Simulation summary

crystal; space group; case; theory; remark; enthalpy of formation [eV per atom]
Nb₃Ga₂; P4/mbm; -; GGA-PBEsol; doubtful: it includes the strain energy of another functional's geometry; -0.4
CsRb3H4; Pm-3m; -; r²SCAN; -; -0.3
BaSr; Cmmm; -; GGA-PBE; doubtful: it includes the strain energy of another functional's geometry; 0.0
TiRuO₄; Cmmm; -; MACE-MPA-0 (machine-learned potential); -; -2.1
Si₂CGe; R3m; -; GGA-PBEsol; doubtful: it includes the strain energy of another functional's geometry; 0.4
Sr₂ZrTiO₆; I4/m; -; GGA-PBE; doubtful: it includes the strain energy of another functional's geometry; -3.2
CdMgTe₂; P3m1; -; GGA-PBEsol; doubtful: it includes the strain energy of another functional's geometry; -0.6
PtNi3Ge2Si2; Amm2; -; GGA-PBEsol; doubtful: it includes the strain energy of another functional's geometry; -0.4
Zn₅SeTe₄; I4̄; -; GGA-PBEsol; -; -0.4
Nb₆B₃C; Amm2; -; PET-OMAD-S (machine-learned potential); -; -0.6
V2SnPtS4Se4; -; sheet; PET-OMat-S (machine-learned potential); -; -0.5
H₁₆As₃PF₄; Cm; -; SevenNet-l3i5+D3(BJ) (machine-learned potential); -; -0.3